Calculated properties

(0001) face of ruthenium with 25% of its hcp hollows filled by oxygen in a 2×2 superstructure, surface Ru atom (bonded to O and 9 Ru, and to C of the adsorbate; 1.1 Å below the adsorbate-free surface's top heavy atom; one of 2 alike) beside intact adsorbed CH2, adsorbed at an areal density of 0.99/nm² by RPBE ΔSCF on r²SCAN+rVV10 geometries -> E<sub>B</sub>(Ru 3d5/2) (E<sub>F</sub> = 0, calibrated to one experimental line) 280.12 eV, ruthenium 3d5/2 core-electron binding energy shift (ΔCEBE) from the same level in the substrate 0.13 eV